Simulation summary

Within r2SCAN, a sheet of CaH2O2 (+1.5% biaxial strain in its plane) is found to have a lowest optical phonon at the zone centre (negative if imaginary) of 242.6 cm⁻¹.
1T-Se₂Ti [#164] was studied in rev-vdW-DF2, where its lowest optical phonon at the zone centre (negative if imaginary) equals 138.4 cm⁻¹.
Cd2SeTe [P-4m2] was studied in PBE, where its lowest optical phonon at the zone centre (negative if imaginary) equals 37.61 cm⁻¹.
GeO₇SiY₂ [#8] was studied in MACE-MPA-0 (machine-learned potential), where its lowest optical phonon at the zone centre (negative if imaginary) equals 98.35 cm⁻¹.
Within MACE-MPA-0 (machine-learned potential), Ge₂MoSi₄W₂ [#8] is found to have a lowest optical phonon at the zone centre (negative if imaginary) of 109.6 cm⁻¹.
CrNbS4 [P-6m2] (at 4 GPa) was studied in rVV10 (remark: doubtful), where its lowest optical phonon at the zone centre (negative if imaginary) equals 35.72 cm⁻¹.
S₄Sn₅Te [#87] was studied in SevenNet-l3i5 (machine-learned potential), where its lowest optical phonon at the zone centre (negative if imaginary) equals -85.99 cm⁻¹.
AlAsInSb [#160] (under biaxial strain of -2.4% in the (0001) plane) was studied in PBE, where its lowest optical phonon at the zone centre (negative if imaginary) equals 45.53 cm⁻¹.
SiSn₂ [#156] was studied in PBEsol, where its lowest optical phonon at the zone centre (negative if imaginary) equals 34.88 cm⁻¹.
AgAlSSe [#24] was studied in PBEsol, where its lowest optical phonon at the zone centre (negative if imaginary) equals 11.30 cm⁻¹.
TiTaAl2 [Pmmm] (at 6 GPa) was studied in PBEsol, where its lowest optical phonon at the zone centre (negative if imaginary) equals 96.39 cm⁻¹.
Within PBEsol, antifluorite Mg₂Sn [#225] is found to have a lowest optical phonon at the zone centre (negative if imaginary) of 197.7 cm⁻¹.